First-principles data

crystal  system  method  remark  result
gaseous SeBr3  name: selenium tribromide  ωB97M-V//ωB97X-D3(BJ)  -  Se 4p share of the extra electron's orbital in the relaxed anion 61 %; Br 4p share of the extra electron's orbital in the relaxed anion 39 %; root-mean-square radius of the extra electron's orbital in the relaxed anion 2.1 Å
amorphous oxide with a metal composition of In:Ga:Zn = 5:1:3  O atom (bonded to 3 In and 1 Zn; 3.97 Å from the defect) at interstitial H (charge -1; as H on metal; nearest metals Zn at 1.7 Å, In at 1.9 Å, In at 2.9 Å, Zn at 3.1 Å and In at 3.5 Å)  r2SCAN meta-GGA  not checked against measurements; a learned potential made the glass; usually not the lowest form at this charge; includes a lasting rearrangement of the glass; without the cell's charged background, about 0.2 eV higher per unit of positive charge; with the core hole its sign may differ  initial-state O 1s binding-energy shift (relative to its element's mean in the defect-free film) -0.36 eV; initial-state O 1s binding-energy shift (relative to the same atom without the defect) -0.30 eV
bare NiAl(110)  F atom (bonded to Mo, and to Al of the surface; F-Mo 2.08 Å, F-surface Al 1.82 Å; one of 2 alike) of intact adsorbed MoF6, coverage 1.08 per nm²  PBEsol ΔSCF on r2SCAN+rVV10 geometries  its lab check passed, but had no case like this; partly dissociated, with a bond stretched by over 18%  core-level F 1s binding energy (from the Fermi level, calibrated to one measured line) 684.99 eV
a-SiO2 with a surface OH coverage of 4.1 per nm²  reaction Hacac → acac* + H* (by O-H scission, opening one of the surface's Si-O bonds; Hacac = acetylacetone (enol)), 1.45 nm² surface unit cell  HSE06-D3(BJ)//r2SCAN+rVV10  not checked against measurements; one patch of a glass that a learned potential made; the slab has a lower form  reaction energy (from the separated reactants to the adsorbed products) -0.96 eV